{"compound": "BaCoFe6O11", "space_group": "R-3m, no. 166", "measured": "saturation magnetisation = 0.232 T (Y-type hexagonal ferrite, 293 K)", "method": "r2SCAN+U", "largest atomic moment [μB]": 3.93, "magnetisation [T]": 0.37, "lead of parallel spins over the best other order [meV per magnetic atom]": -191}
{"compound": "MnMoN2", "space_group": "Pca21", "method": "r²SCAN", "largest atomic moment [μB]": 3.44, "magnetisation [T]": 0.00, "lead of parallel spins over the best other order [meV per magnetic atom]": -393}